Co3Ir2Si10 [C2/m] was studied in r2SCAN, where its density of states within about 0.4 eV of the Fermi level equals 0.307 states/eV per atom.
Within PBE, monoclinic Sn2CGe [Cm] is found to have a density of states within about 0.4 eV of the Fermi level of 0.188 states/eV per atom.
Ge4SSe7 [Pm] was studied in PBEsol+D3(BJ), where its density of states within about 0.4 eV of the Fermi level equals 0.265 states/eV per atom.
Within PBE, trigonal Hg5CoO6 [P3m1] is found to have a density of states within about 0.4 eV of the Fermi level of 0.268 states/eV per atom, a spin polarisation near the Fermi level of -72.53 % and a largest spin moment on one atom of 2.686 μB.
tetragonal Tl5Te3 [I4/mcm] was studied in rev-vdW-DF2, where its density of states within about 0.4 eV of the Fermi level equals 0.318 states/eV per atom.
trigonal Ta2Fe4O9 [P-3c1] ((0001) in-plane biaxial strain of +1.5%, no out-of-plane cell relaxation) was studied in PBE, where its density of states within about 0.4 eV of the Fermi level equals 0.544 states/eV per atom, its spin polarisation near the Fermi level equals -99.96 %, its largest spin moment on one atom equals 3.610 μB, its energy relative to the unstrained cell equals 5.224 meV/atom and its mean in-plane stress, positive in tension equals 5.150 GPa.
Within PBEsol, Ag10Cu2Sn3Sb [Pm] is found to have a density of states within about 0.4 eV of the Fermi level of 0.252 states/eV per atom.
Within PBE, rhombohedral ordered Ta0.25Nb0.75Co2 [R3m] (uniaxial strain ∥ [0001]: +1.6%, transverse dimensions constant) is found to have a density of states within about 0.4 eV of the Fermi level of 1.583 states/eV per atom, a spin polarisation near the Fermi level of -7.08 %, a largest spin moment on one atom of 0.309 μB, an energy relative to the unstrained cell of 3.627 meV/atom and a uniaxial stress, positive in tension of 6.109 GPa.
Within PBEsol, Ta5NbN6 [Imm2] is found to have a density of states within about 0.4 eV of the Fermi level of 0.121 states/eV per atom.
orthorhombic MoTiW2Se8 [Pmm2] ((010)-plane biaxial strain: +2%) was studied in GFN1-xTB (tight binding), where its density of states within about 0.4 eV of the Fermi level equals 0.407 states/eV per atom, its energy relative to the unstrained cell equals 7.063 meV/atom and its mean in-plane stress, positive in tension equals 2.854 GPa.
hexagonal Li2NaTe3 [P-62m] was studied in LDA, where its density of states within about 0.4 eV of the Fermi level equals 0.339 states/eV per atom.
Within AM05, monoclinic Ni3Pt [C2/m] (FM state) is found to have a density of states within about 0.4 eV of the Fermi level of 1.515 states/eV per atom, a spin polarisation near the Fermi level of -55.09 % and a largest spin moment on one atom of 0.733 μB.